Simulation summary

When LaYTaNbO8 (P2) (+0.75% isotropic strain within the (001) plane) is calculated with PBEsol, the electron effective mass is 2.45 electron masses.
When ScAlO3 (R32) (under an applied pressure of 4 GPa) is calculated with PBEsol (remark: doubtful), the electron effective mass is 1.79 electron masses.
We ran RPBE on GaTaC2 (P6_3mc) and found that its electron effective mass is 1.09 electron masses.
When In2Al2P3Sb (Cmm2) is calculated with PBEsol, the electron effective mass is 0.14 electron masses.
We ran PBE+D3(BJ) on ZrNI (R-3m) and found that its electron effective mass is 0.89 electron masses.
When Sr2SnTiO6 (Pmm2) is calculated with mBJ (remark: doubtful), the electron effective mass is 1.50 electron masses.
We ran PBE on GeZn2O3 (C2) and found that its electron effective mass is 0.81 electron masses.
We ran r2SCAN on W2MoO9 (P-3m1) (remark: doubtful) and found that its electron effective mass is 0.24 electron masses.
When wurtzite CuCl (P63mc) is calculated with RPBE, the electron effective mass is 0.25 electron masses. Experimentally, CuCl (cubic (Td), F-43m) has an electron mass of 0.4 m_e (single crystal).
When Ge3N4 (I-43d) (-0.75% isotropic strain within the (111) plane) is calculated with PBE, the electron effective mass is 0.22 electron masses.
When chalcopyrite ZnGeP2 (I-42d) is calculated with WC, the electron effective mass is 0.36 electron masses.
When SiO2 (Cc) is calculated with rev-vdW-DF2, the electron effective mass is 0.53 electron masses. Experiment gives SiO2 (amorphous) an electron mass of 0.5 m_e (film, tunnelling effective mass, thermally grown thin oxide, Fowler-Nordheim tunnelling).
We ran PBEsol on CO2 (P63/mmc) and found that its electron effective mass is 0.79 electron masses.
We ran PBE on α-GaPO4 (+1.2% isotropic strain within the (0001) plane) and found that its electron effective mass is 0.52 electron masses.
We ran r2SCAN+rVV10 on MnCdC2O6 (R-3) and found that its electron effective mass is 0.75 electron masses.
When a two-dimensional structure of Ga4TeSe2S is calculated with PBE+D4, the electron effective mass is 0.20 electron masses.
When ordered Sn0.25Si0.75O2 (P2/m) (+1.6% isotropic strain within the (001) plane) is calculated with PBE, the electron effective mass is 0.40 electron masses.
When Cs2AgBiCl6 double perovskite (Fm-3m) (-2.4% isotropic strain within the (111) plane) is calculated with LDA, the electron effective mass is 0.36 electron masses.
When Y2O3 (R-3c) (-1.5% isotropic strain within the (0001) plane) is calculated with GLLB-SC, the electron effective mass is 0.49 electron masses.
We ran WC on BaK2S2 (P-3m1) (+1% strain along the [11-20] axis, no transverse cell relaxation) and found that its electron effective mass is 0.32 electron masses.
When BAl2N3 (Immm) is calculated with PBE+D3(BJ), the electron effective mass is 0.73 electron masses.
When AlS (P63mc) (on the lattice of GaS) is calculated with PBE+D3(BJ), the electron effective mass is 0.53 electron masses.
When ordered GeSe0.25Te0.75 (C2/m) is calculated with GLLB-SC (remark: doubtful), the electron effective mass is 0.06 electron masses.
When zinc-blende Si0.5Ge0.5 is calculated with r2SCAN, the electron effective mass is 0.27 electron masses.